A neutral Ni vacancy in CoNiW2P4 [P-3m1] (32-atom cell) was studied in DFT-HSE06, where its DOS within ~0.4 eV of EF equals 0.237 states/eV per atom.

ordered Sn0.4Si0.2Ge0.4 [Cm] was studied in TM, where its DOS within ~0.4 eV of EF equals 0.088 states/eV per atom.